Computed values

[DFT-r2SCAN] YMgZn (Pnma): elastic constant C44 = 23.7 GPa, elastic constant C55 = 25.0 GPa, elastic constant C66 = 35.0 GPa
[DFT-r2SCAN] AgPt4Se8 (F-43m): elastic constant C11 = 82.7 GPa, elastic constant C12 = 55.6 GPa, elastic constant C44 = 30.6 GPa
[DFT-r2SCAN] ZnSbF5 (C2/c): elastic constant C44 = 18.4 GPa, elastic constant C55 = 41.0 GPa, elastic constant C66 = 3.7 GPa, elastic constant C15 = 29.3 GPa, elastic constant C25 = -8.5 GPa, elastic constant C35 = -4.9 GPa
[DFT-r2SCAN] Zn7PtCa2 (P-4m2): elastic constant C11 = 79.3 GPa, elastic constant C12 = 61.7 GPa, elastic constant C13 = 63.2 GPa, elastic constant C33 = 112 GPa, elastic constant C44 = 27.6 GPa, elastic constant C66 = 28.3 GPa
[DFT-r2SCAN] CoZr2Ge2 (C2/m): elastic constant C46 = -1.1 GPa
[r2SCAN+rVV10] GaBi3S6 (Cmc21): elastic constant C11 = 98.4 GPa, elastic constant C12 = 32.3 GPa, elastic constant C13 = 56.1 GPa, elastic constant C22 = 88.1 GPa, elastic constant C23 = 44.1 GPa, elastic constant C33 = 101 GPa
[DFT-r2SCAN] GaIrMg (I4mm) (remark: elastically unstable): elastic constant C11 = 163 GPa, elastic constant C12 = 168 GPa, elastic constant C13 = 89.1 GPa, elastic constant C33 = 133 GPa, elastic constant C44 = 114 GPa, elastic constant C66 = 94.6 GPa
[DFT-r2SCAN] alpha-VBiPbO5: elastic constant C44 = 21.4 GPa, elastic constant C55 = 35.5 GPa, elastic constant C66 = 18.7 GPa, elastic constant C14 = -10.8 GPa, elastic constant C15 = -4.7 GPa, elastic constant C16 = 12.3 GPa